Calculated properties

| formula | symmetry | case | theory | result |
|---|---|---|---|---|
| Cd6S2Se3Te | P3m1 | - | PET-OMat-S (machine-learned potential) | minimum optical phonon frequency ω_min at the Γ point (imaginary modes negative) 19.94 cm^-1; κl,avg (300 K) 3.769 W m-1 K-1; phonon thermal conductivity perpendicular to the c-axis at room temperature 3.765 W m-1 K-1; c-axis lattice thermal conductivity at room temperature 3.777 W m-1 K-1; average lattice thermal conductivity of the isotopically pure crystal at room temperature 3.824 W m-1 K-1 |
| Heusler MnFe2Ge | - | - | SevenNet-l3i5 (machine-learned potential) | minimum optical phonon frequency ω_min at the Γ point (imaginary modes negative) 86.45 cm^-1 |
| PbBr3 | C2/m | [100]–[010] shear strain: +2.25% | rev-vdW-DF2 | minimum optical phonon frequency ω_min at the Γ point (imaginary modes negative) 24.79 cm^-1 |
| RhNiHg2 | P4/mmm | - | vdW-DF3-opt2 | minimum optical phonon frequency ω_min at the Γ point (imaginary modes negative) 42.09 cm^-1 |